Computed values

Y3ZnGa2 (I4/mmm), -1.5% biaxial strain in the (001) plane by r2SCAN => mean atomic volume 22 Å^3/atom
SbSeO (I4/mmm) by PBEsol+D3(BJ) => enthalpy of formation -0.8 eV atom⁻¹
TaAl2O4 (Imma) by PBEsol => mean atomic volume 10 Å^3/atom
C4H20Cl6Ir2O6 (P-1), +1.6% biaxial strain in the (001) plane, other dimensions held by r2SCAN+D3(BJ) => energy relative to the unstrained structure 0.591 meV atom⁻¹, avg. in-plane stress (+ = tension) 0.508 GPa